Calculated properties

- ZnO:Ca (8.33 cat%), layered hexagonal structure with the layers fixed flat, lattice-matched in plane to wurtzite (0001), biaxially strained by +1%, one SQS supercell (Zn$_{44}$Ca$_4$O$_{48}$): DFT-LDA (remark: not checked against measurements) total energy difference with respect to the wurtzite-phase film 185.8 meV per formula unit
- excess Si atom in non-crystalline Hf$_{41}$Si$_{11}$N$_{48}$, starting positions at the largest voids, after relaxation, mean over sites: RPBE on r2SCAN geometries (remark: the same calculation in r2SCAN missed its lab check; a learned potential made the glass; other atoms move most in some hops; single hops understate the barrier to diffusion) min E$_m$ (single hop) 0.84 eV, saddle-point solution energy of the lowest-barrier hop vs. bulk Si 1.78 eV
- bare Ir(111), band of the bend of IrH bonded to 9 Ir and Si (mixed with the Si-Cl stretch of Cl bonded to Ir and Si; the lower in wavenumber of 2 such; one mode per cell) at the reacting site before the step SiH2Cl* → SiH2* + Cl* (earlier: SiH2Cl2 dissociates at its bond to Cl), 1.0 nm² cell: rev-vdW-DF2 (remark: not checked against measurements; one H had left the Si atom beforehand, which the equation doesn't show) surface-normal component of the infrared intensity per cell 0.1 km/mol
- AlN in the NaCl (B1) structure containing 25% magnesium and 25% hafnium on the metal sites, relaxed lattice parameters and positions (zero stress), one Al$_{24}$Mg$_{12}$Hf$_{12}$N$_{48}$ SQS, no configurational averaging: HSE06 on r2SCAN+rVV10 geometries (remark: the same calculation in r2SCAN+rVV10 missed its lab check) ΔE relative to wurtzite 105.7 meV per formula unit
- amorphous Ga-Zn oxide (Ga:Zn = 5:1), Ga atom (neighbours O at 1.78, 1.86, 1.89 and 1.95 Å; nearest metal Zn at 3.11 Å; 4.55 Å from the defect) at an O vacancy (charge +1; the missing O was bonded to 3 Ga; nearest metals Ga at 1.5 Å, Ga at 1.7 Å, Ga at 3.0 Å, Ga at 3.2 Å and Ga at 3.6 Å): r2SCAN meta-GGA (remark: a learned potential made the glass; this form is never the stable one in HSE06) site-projected s spin magnetisation (PAW sphere) 0.001 electrons, atomic p spin population (PAW sphere) 0.002 electrons, d contribution to the atomic spin moment inside the PAW sphere 0.001 electrons
- amorphous 2:1:1 indium-gallium-zinc oxide, In atom (bonded to 5 O; 3.11 Å from the defect) at an O vacancy holding two H (charge 0; as two H on metals; the missing O was bonded to 3 In; nearest metals In at 1.9 Å, In at 2.1 Å, In at 2.3 Å, In at 3.1 Å and Ga at 3.4 Å): LAK on r2SCAN geometries (remark: such values missed their lab check, which had only other elements; a learned potential made the glass) ¹¹⁵In NQCC (C_Q) 79 MHz
- SiO$_2$(101) (α-cristobalite, single SiOH: 4.9 nm⁻²), F atom (in a molecule with no bond to the surface; bonded to Br; accepting 2 H bonds from O; one of 2 alike) of intact adsorbed BrF3, adsorbed at a surface density of 0.61 × 10¹⁴ per cm²: HSE06 ΔSCF on r2SCAN+rVV10 geometries (remark: not checked against measurements) F 1s core-level shift vs. gas-phase BrF$_3$ (F bonded to Br, F–Br bond length 1.83 Å) -1.18 eV
- Si–O bond-breaking reaction between H2O and the organosilicate low-k model compound Si(CH$_3$)$_2$(OH)-OH in the aqueous phase, in pure water, 3 extra waters treated explicitly, direct reaction without adduct formation, not the most favorable pathway found: DLPNO-CCSD(T)/CBS//B3LYP-D4 plus ωB97M-V/SMD solvation (remark: this method missed its lab check) ΔG‡(25 °C, largest rise from reactants or any earlier minimum) 146.2 kJ/mol
- 4H-SiC (space group P63mc), vacancy of C next to interstitial H, on the hexagonal site of C, net spin 0 μB at charge +3 and 1 μB at charge +2, in a metastable form at charge +3: r2SCAN meta-GGA (remark: one charge is never the lowest (negative U)) total mass-weighted distortion ΔQ (+3/+2) 1.35 amu^½ Å, peak atomic displacement for the +3/+2 charge-state pair 0.72 angstrom
- the reactant complex of the gas-phase ligand exchange Rh(EtCp)(cod) + AlH3 → RhH(cod) + AlH2(EtCp), singlet; cod: 1,5-cyclooctadiene: PBE0-D3(BJ)//ωB97X-D3(BJ) (remark: not checked against measurements) enthalpy relative to the separated reactants at 298 K -54.8 kJ/mol
- aqueous [Ce(C6H15NO3)(H2O)5]³⁺, capped square antiprismatic, doublet, ligand bound by 3 alcohol OH and 1 amine N, protonated at coordinated alcohol O ×3; ligand, in any protonation state: triethanolamine: B3LYP-D4/C-PCM with no outer waters O–H bond length of the H with the most positive partial charge 0.970 angstrom, E$_{ZPE}$ 901.1 kJ/mol, CN(Ce) 9
- AlN(0001) slab with three F adatoms per four first-layer Al atoms, surface F atom (bonded to Al; level with the adsorbate-free surface's top heavy atom; one of 5 alike) beside intact adsorbed WF6, adsorbed at a surface density of 1.00 × 10¹⁴ per cm²: r2SCAN ΔSCF on r2SCAN+rVV10 geometries (remark: its lab check passed, but had no case like this; the slab has an unscreened polarization field; the slab's own field lowers the top's lines by roughly 0.55 eV against the substrate's; a bond of the surface opens) BE(F 1s) relative to E$_{vac}$ of the surface prior to adsorption (single-line experimental calibration) 690.15 eV
- reaction Zr(CH3O)(MeCp)2(CH3)* → Zr(MeCp)2(CH3)* + CH3O* on Al-terminated D023-ZrAl3(110): harmonic transition-state theory on r2SCAN+rVV10//rev-vdW-DF2 (remark: the same calculation in rev-vdW-DF2 missed its lab check on barriers; the barrier may be too low, as DFT didn't follow the whole path) log10 of the forward rate constant in s⁻¹ at 200 °C 4.1, log10 of the forward rate constant in s⁻¹ at 300 °C 5.5, log10 of the forward rate constant in s⁻¹ at 400 °C 6.6, lg(k$_{rev}$/s⁻¹) at 300 °C, site-normalised, unit coverages 0.1, base-10 logarithm of the reactive sticking coefficient at 300 °C -2.7
- atomic H adsorbate on Al-terminated Al$_3$Ti(110) with a preadsorbed Al density of 17.1 per nm², supercell area of 1.4 nm²: RPBE//rev-vdW-DF2 (remark: the same calculation in rev-vdW-DF2 missed its lab check on clean surfaces) formation energy w.r.t. H$_2$ gas 0.16 eV, change in adsorbate binding energy from the clean surface (positive = weakened, negative = strengthened) 0.15 eV
- the reaction Ni(CH2CHCH2)2* → Ni(CH2CHCH2)(CH2CCH2)* + H* on Si-terminated NiSi2(111) precovered with 5.2 CH3 per nm², 1.15 nm² cell: r2SCAN+rVV10//rev-vdW-DF2 (remark: the same calculation in rev-vdW-DF2 missed its lab check on clean surfaces' barriers; the surface itself rearranges; it binds differently on the clean surface) ΔE$_{TS}$ relative to the clean surface (gas-phase reference for both) 1.49 eV
- ZrO$_2$ (space group P4$_2$/nmc, No. 137), tetragonal phase, tensile loading in the [100] direction, all other stress components relaxed: r2SCAN meta-GGA strain energy at 1% tensile strain 0.8 meV per atom